First-principles data

HfIrPdZn (space group F-43m); r²SCAN; E$_{form}$: -0.7 eV per atom
monoclinic Cl$_4$CoKTl (space group P2$_1$/m); r2SCAN+U+rVV10; electric field gradient V$_{zz}$ at K: -0.71 ×10²¹ V/m²; K quadrupolar asymmetry parameter η$_Q$: 0.23; K NQCC (absolute value): 1.03 MHz; highest NQR transition frequency for K: 0.521 MHz; electric field gradient V$_{zz}$ at Tl: -9.01 ×10²¹ V/m²; Tl quadrupolar asymmetry parameter η$_Q$: 0.53
cubic GaHfMn$_4$ (space group F-43m); r²SCAN; average volume per atom: 14 A^3/atom
rhombohedral Ca$_4$CuPt$_2$ (space group R-3m); r²SCAN; free-carrier plasma energy without interband screening: 3.40 eV; minimum unscreened plasma energy over polarizations: 3.26 eV; lowest plasmon frequency: 10.03 eV; localised surface plasmon Q factor (−ε$_1$/ε$_2$) for 633 nm light: 0.17; fraction of incident sunlight absorbed by an opaque specimen: 41 %; daylight transmission at 10 nm thickness: 34 %
monoclinic Ag$_2$Br$_4$F$_2$Ru (space group C2/m); r2SCAN+rVV10; electric field gradient V$_{zz}$ at Br: 26.6 ×10²¹ V/m²; Br quadrupolar asymmetry parameter η$_Q$: 0.34; Br NQCC (absolute value): 198 MHz; highest NQR transition frequency for Br: 101 MHz; electric field gradient V$_{zz}$ at F: 11.5 ×10²¹ V/m²; F quadrupolar asymmetry parameter η$_Q$: 0.06
rhombohedral CsO$_8$Se$_2$Tl (space group R-3); r²SCAN; energy separation between the two highest valence bands: 0.00 eV
Sc2Te3 (space group Immm); r2SCAN+rVV10; electron density-of-states effective mass: 0.56 m0; electron effective density of states (Nc) at room temperature: 1e+19 cm^-3; energy separation to the next conduction band: 0.65 eV; effective mass of a hole (m*$_h$): 0.22 m0; hole density-of-states effective mass: 0.24 m0; valence band effective density of states N$_v$ at room temperature: 3e+18 cm^-3
tetragonal Fe$_5$NiSi$_2$ (space group P-4m2); r²SCAN; electric field gradient V$_{zz}$ at Ni: 1.40 ×10²¹ V/m²; Ni quadrupolar asymmetry parameter η$_Q$: 0.00; Ni NQCC (absolute value): 5.47 MHz; highest NQR transition frequency for Ni: 2.73 MHz; electric field gradient V$_{zz}$ at Si: -0.74 ×10²¹ V/m²; Si quadrupolar asymmetry parameter η$_Q$: 0.96
triclinic C$_8$H$_{11}$N$_4$NaO$_8$ (space group P-1); r2SCAN+rVV10; incompressibility: 24 GPa
tetragonal CuFeSi$_2$Y (space group I-4m2); r²SCAN; Fermi-level density of states: 0.41 per eV per atom
trigonal BaCl$_6$V$_2$ (space group P-31m); r2SCAN+U+rVV10; electron effective mass m*: 3.00 m0
tetragonal Hf$_2$PdRu (space group P4/mmm); r²SCAN; incompressibility: 183 GPa
monoclinic MnNa$_2$Np$_2$S$_6$ (space group C2/m), Np-237 Moessbauer spectrometry; r²SCAN; Np isomer shift relative to NpAl$_2$: -4 mm/s
trigonal CsNpSSe (space group P-3m1); r2SCAN+rVV10; valence band effective density of states N$_v$ at room temperature: 3.3e+19 cm^-3; separation of the two highest valence bands in the VBM spin channel: 0.00 eV; absolute VBM↑–VBM↓ separation: 2.07 eV
BaLaPt2 (space group P4/mmm); r²SCAN; ε$_2$^inter(0.5 eV): 11; ε$_2$^inter(0.75 eV): 13; ε$_2$^inter(1 eV): 8.7; ε$_2$^inter(1.25 eV): 5.9; ε$_2$^inter(1.5 eV): 9.8; ε$_2$^inter(2 eV): 20
tetragonal As$_4$Ca$_2$PtRh$_3$ (space group P-4m2); r²SCAN; E$_{form}$: -0.8 eV per atom